[HSE06] Ti₆Rh₇Al₁₆ (space group Fm-3m), neutral V_{Al} defect (9-fold site), 29 atoms/cell: density of states N(E) averaged over approximately EF ± 0.4 eV = 0.408 states/eV per atom
[LDA] ordered Zr₀.₈Ti₀.₂C (space group R-3m), neutral Ti_{Zr} defect (site 1 of 2), 30 atoms/cell: density of states N(E) averaged over approximately EF ± 0.4 eV = 0.176 states/eV per atom
[r²SCAN] Mn₆B₂Si (space group Immm), neutral V_{Si} defect (12-fold site), 36 atoms/cell: density of states N(E) averaged over approximately EF ± 0.4 eV = 0.704 states/eV per atom, spin polarization around the Fermi energy = 23.00 %, cell spin magnetic moment = 39.95 Bohr magnetons, largest on-site spin moment = 2.173 Bohr magnetons
[HSE06] ZrPtSe₂Te₂ (space group P-3m1), vanadium replacing Pt, substituted fraction x = 1/4: density of states N(E) averaged over approximately EF ± 0.4 eV = 0.170 states/eV per atom, spin polarization around the Fermi energy = -1.75 %, cell spin magnetic moment = 1.115 Bohr magnetons, largest on-site spin moment = 1.735 Bohr magnetons